DFT results

Pd<sub>8</sub>InGa<sub>2</sub> (Immm, No. 71) by r2SCAN meta-GGA → lattice constant a 4.072 Å, lattice constant b 6.880 Å, lattice constant c 12.20 Å
NbS (P-6m2), Fe substituting for Nb, 5.56% Fe by DFT (PBEsol) → lattice constant a 3.252 Å, lattice constant c 3.295 Å, mean distance from the doped site to its 6 nearest neighbours 2.481 Å, change in volume per atom -0.518 %
Co<sub>3</sub>Pd (I4/mmm, No. 139), copper incorporated on the cobalt sublattice (site 2 of 2), 6.67% Cu by r2SCAN meta-GGA → lattice constant a 3.676 Å, lattice constant c 7.143 Å, mean distance from the doped site to its 12 nearest neighbours 2.601 Å, change in volume per atom 0.336 %
alpha-MoO<sub>3</sub> (Pnma, No. 62), rhenium incorporated on the molybdenum sublattice, 25% Re by r²SCAN+rVV10 (remark: doubtful) → lattice constant a 13.91 Å, change in volume per atom -1.684 %
ordered Sn<sub>0.1875</sub>Si<sub>0.3125</sub>Ge<sub>0.5</sub> (I-4, No. 82), gallium incorporated on the silicon sublattice (site 2 of 3), 1 in 10 by r2SCAN meta-GGA → lattice constant a 5.750 Å, lattice constant c 23.13 Å, mean distance from the doped site to its 4 nearest neighbours 2.455 Å, change in volume per atom 0.522 %
Mn<sub>3</sub>Au<sub>4</sub> (I4/mmm, No. 139) by DFT (PBEsol) (remark: not the ground state) → lattice constant a 3.308 Å, lattice constant c 20.05 Å, density 14.42 g/cm³, mean distance to the nearest neighbour 2.687 Å, shortest distance between two atoms 2.660 Å
Al6Ge5 (R-3c), Pd substituting for Al, 1 in 24 by r2SCAN meta-GGA → lattice constant a 11.45 Å, lattice constant c 11.62 Å, mean distance from the doped site to its 5 nearest neighbours 2.624 Å, change in volume per atom -0.620 %
Sr<sub>2</sub>CuSb (I4/mmm, No. 139) by r2SCAN meta-GGA → lattice constant a 5.556 Å, lattice constant c 7.825 Å, density 4.958 g/cm³, mean distance to the nearest neighbour 3.398 Å, mean distance from Sr to its 8 nearest neighbours 3.398 Å
HfV3C4 (R-3m) by r2SCAN meta-GGA → lattice constant a 3.030 Å, lattice constant c 29.46 Å
LiCdInSe3 (Cm) by r2SCAN meta-GGA → lattice constant a 14.10 Å, lattice constant b 4.235 Å, lattice constant c 6.020 Å
TaHfS2Te2 (P3m1, No. 156), Br(Te) (next to 3 Ta), 12.5% Br doping by r²SCAN+D3(BJ) → lattice constant a 3.658 Å, lattice constant c 12.80 Å, mean distance from the doped site to its 3 nearest neighbours 2.859 Å, change in volume per atom 0.520 %
YCoSn (Pnma, No. 62), platinum incorporated on the cobalt sublattice, 1 in 8 by r2SCAN meta-GGA → lattice constant a 7.347 Å, lattice constant b 4.584 Å, lattice constant c 7.587 Å, mean distance from the doped site to its 10 nearest neighbours 3.025 Å, change in volume per atom 5.985 %